* amorphous SiO2 with 4.1 OH per nm², reaction O-H* + Mn(iPr-amd)2 → O-Mn(iPr-amd)* + HiPr-amd (Mn(iPr-amd)2 = bis(N,N'-diisopropylacetamidinato)manganese) at a full inhibitor layer of (dimethylamino)trimethylsilane (bound by SiMe3(NMe2) + H* → SiC3H9* + C2H7N; 2.8 per nm²), less one molecule per cell,, 1.45 nm² cell: optB88-vdW//r²SCAN+rVV10 (remark: not checked against measurements; crowded by its periodic images; one patch of a glass that a learned potential made; the slab has a lower form) activation barrier from the adsorbed state 0.65 eV
* clean W(110), reaction AlMe2(OiPr) → AlMe(OiPr)* + Me* (AlMe2(OiPr) = isopropoxodimethylaluminium) at a full inhibitor layer of butanethiol (bound by BuSH → C4H9S* + ½ H2; 6.1 per nm²), less one molecule per cell,, at a gas pressure of 10 Pa, in a 1.48 nm² simulation cell: transition-state theory on optB88-vdW//r²SCAN+rVV10 (remark: not checked against measurements; from a constrained structure, not a true saddle; the inhibitors move aside, over an unknown barrier; the product can fall back, so it assumes a further step that takes 1 s; the reference layer relaxed to a lower form; the top may be a constrained point on the way into the layer; with estimated vibrations) log10 of the net rate per site in s⁻¹ at 150 °C, ignoring competing reactions -7.6, log10 of the net rate per site in s⁻¹ at 250 °C, ignoring competing reactions -9.2, log10 of the net rate per site in s⁻¹ at 350 °C, ignoring competing reactions -10.3
* bare cubic TaN(100), distorted, pentakis(dimethylamido)tantalum adsorbed on a full inhibitor layer of bis(dimethylamino)dimethylsilane (bound by SiMe2(NMe2)2 → SiC4H12N* + C2H6N*; 1.3 per nm²), less one molecule per cell,, 1.54 nm² cell: r²SCAN+rVV10 (remark: the ideal slab's distortion is peculiar to this cell) nearest-neighbour distance from the molecule's N to surface Ta 2.23 Å, nearest-neighbour distance from the molecule's Ta to surface N 2.11 Å, height of the precursor Ta atom above the topmost heavy atom of the undisturbed layer -0.6 Å, adsorbate net charge from Bader analysis -0.32 e
* clean Cu(111), reaction HfCl4 → HfCl3* + Cl* at a full inhibitor layer of benzoic acid (bound by PhCOOH → C7H5O2* + ½ H2; 5.4 per nm²), at a gas pressure of 10 Pa, in a 1.48 nm² simulation cell: transition-state theory on r²SCAN+rVV10 (remark: not checked against measurements; an inhibitor lifts off the surface, over an unknown barrier; from a constrained structure, not a true saddle; includes a rearrangement of the surface; the inhibitors move aside, over an unknown barrier; the top may be a constrained point on the way into the layer; with estimated vibrations) log10 of the prefactor of the reaction from the adsorbed state in s⁻¹ at 250 °C 14.0, log k (base 10, k in s⁻¹) for the surface reaction from the adsorbed state at 250 °C -10.2
* clean Co(0001), reaction Ru(tmm)(CO)3 → Ru(tmm)(CO)2* + CO* (Ru(tmm)(CO)3 = tricarbonyl(trimethylenemethane)ruthenium) at a full inhibitor layer of butylphosphonic acid (bound by BuPO3H2 → PC4H10O3* + ½ H2; 5.4 per nm²), less one molecule per cell,, at a gas pressure of 10 Pa, in a 1.47 nm² simulation cell: transition-state theory on r²SCAN+rVV10 (remark: not checked against measurements; from a constrained structure, not a true saddle; the final products' energy is unknown; the inhibitors move aside, over an unknown barrier; the top may be a constrained point on the way into the layer; with estimated vibrations) log10 of the net rate per site in s⁻¹ at 150 °C, ignoring competing reactions -43.4, log10 of the net rate per site in s⁻¹ at 250 °C, ignoring competing reactions -35.3, log10 of the net rate per site in s⁻¹ at 350 °C, ignoring competing reactions -29.8
* a-HfO2 (6.7 OH/nm²), reaction OH* + Hhfac → hfac* + H2O (Hhfac = hexafluoroacetylacetone (enol)), at a gas pressure of 10 Pa, in a 1.19 nm² simulation cell: transition-state theory on optB88-vdW//r²SCAN+rVV10 (remark: r2SCAN+rVV10 missed its lab check on sticking probabilities; one patch of a glass that a learned potential made) lg of the reactive collision probability at the surface at 250 °C 0.0
* OH-covered wurtzite CoO(0001) (5.7 bridging OH/nm²) as a model for the native oxide on Co, reaction O-H* + Ru(PhEt)(Et-chd) → O-Ru(PhEt)(Et-chd·H)* (Ru(PhEt)(Et-chd) = (1-ethyl-1,4-cyclohexadiene)(ethylbenzene)ruthenium), 1.40 nm² supercell: r²SCAN+rVV10 (remark: this method missed its lab check on barriers; a lower path may exist; crowded by its periodic images) activation barrier from the adsorbed state 1.45 eV, ΔE_TS (vs. separated reactants) 0.38 eV
* a-Si2N2O with mixed termination (1.7 NH2 + 3.4 OH + 3.4 NH per nm²), reaction O-H* + Ru(dmbd)(CO)3 → O-Ru(CO)3(dmbd·H)* (Ru(dmbd)(CO)3 = tricarbonyl(2,3-dimethylbutadiene)ruthenium), at a gas pressure of 10 Pa, in a 1.18 nm² simulation cell: transition-state theory on rev-vdW-DF2//r²SCAN+rVV10 (remark: this method missed its lab check on sticking probabilities; its edge-sharing tetrahedra may be unusually reactive; one patch of a glass that a learned potential made; the slab has a lower form; with estimated vibrations) log k (base 10, k in s⁻¹) for the surface reaction from the adsorbed state at 250 °C -6.8
* bare NiAl(110), reaction Hf(OtBu)4 → C16H35HfO4* + H* (by C-H scission; Hf(OtBu)4 = tetrakis(tert-butoxo)hafnium), 0.92 nm² cell: rev-vdW-DF2//r²SCAN+rVV10 (remark: r2SCAN+rVV10 missed its lab check on barriers; crowded by its periodic images) activation barrier from the adsorbed state 0.97 eV, ΔE_TS (vs. separated reactants) -0.61 eV
* AlN(0001), with NH2 on three in four of the top Al atoms and NH3 on the rest, carrying the product of N-H* + MoO2(acac)2 → N-MoO(OH)(acac)2*, reaction MoO(OH)(acac)2* + H2 → MoHO(OH)(acac)* + Hacac, 1.00 nm² cell, gas at 10 Pa: transition-state theory on optB88-vdW//r²SCAN+rVV10 (remark: not checked against measurements; an unconfirmed saddle; the adsorbed and transition states count from slightly different forms of the surface; the polar slab has an unscreened field; the precursor's own reaction is doubtful; the saddle covers only part of the step; with estimated vibrations) log10 of the net rate per site in s⁻¹ at 150 °C, ignoring competing reactions -7.3, log10 of the net rate per site in s⁻¹ at 250 °C, ignoring competing reactions -5.1, log10 of the net rate per site in s⁻¹ at 350 °C, ignoring competing reactions -3.7, log10 of the net rate per site in s⁻¹ at 450 °C, ignoring competing reactions -2.6
* TiN(100) (clean surface), reaction MoCl5 → MoCl4* + Cl* at a full inhibitor layer of p-toluidine (bound by toluidine → C7H8N* + ½ H2; 5.6 per nm²), at a gas pressure of 10 Pa, in a 1.78 nm² simulation cell: transition-state theory on r²SCAN+rVV10 (remark: not checked against measurements; from a constrained structure, not a true saddle; the adsorbed precursor is ionized, so this holds only at about one per cell; the top may be a constrained point on the way into the layer; with estimated vibrations) Arrhenius activation energy at 400 °C, relative to the adsorbed state 7.09 eV, log10 of the prefactor of the reaction from the adsorbed state in s⁻¹ at 400 °C 10.8, log k (base 10, k in s⁻¹) for the surface reaction from the adsorbed state at 400 °C -42.3
* Ru(0001), with a quarter layer of O in hcp hollows (2×2), HfCl4 adsorbed on a full inhibitor layer of aniline (bound by aniline → C6H6N* + ½ H2; 4.0 per nm²), 1.76 nm² cell: optB88-vdW//r²SCAN+rVV10 (remark: not checked against measurements) molecular adsorption energy (negative if bound) -0.50 eV